crystal & case & method & remark & ΔBE(Hf 4f7/2) vs. the substrate peak [eV] \\
\hline
amorphous HfO$_{2}$ with a surface fluorine density of 6.7 nm⁻² & surface Hf atom (bonded to 4 O and 2 F, and to F of the adsorbate; 3.3 Å below the adsorbate-free surface's top heavy atom) beside intact adsorbed MoF6, adsorbed at an areal density of 0.84/nm² & PBEsol ΔSCF on r2SCAN+rVV10 geometries & its lab check passed, but had no case like this; one small patch, and a learned potential made the glass; the surface is metastable, as it has a lower form; a bond of the surface opens; less sure for a transition metal in a compound & 0.75 \\